## monoclinic Ag4SiGeSe5S (space group No. 8)
AM05 results
remark: doubtful: it includes the strain energy of another functional's geometry
mixing enthalpy with respect to Cm Ag4SiGeSe6 and Cm Ag4SiGeS6: 13.93 meV per atom

## monoclinic Ag4SiGeSeS5 (space group No. 8)
vdW-DF3-opt1 results
remark: doubtful: it includes the strain energy of another functional's geometry
mixing enthalpy with respect to Cm Ag4SiGeSe6 and Cm Ag4SiGeS6: -4.963 meV per atom